We ran TASK on a regular As-As bond near the interface of Al2O3 on As-terminated GaAs(001) (1.0 Å into the GaAs from interface 1, the upper As-terminated (001) face of GaAs against Al2O3) (remark: one site in one model; the same calculation in HSE06 missed its lab check) and found that its ε(0/-1) − E_VBM, GaAs is 1.32 eV.